Simulation summary

Compound, Space group, Method, Remark, Density of states within about 0.4 eV of the Fermi level [states/eV per atom]
Ti2PtSiGe, Cmmm, DFT (r2SCAN), "doubtful: the average over energy may be far from the value at the Fermi level itself, and can even change the other way", 0.600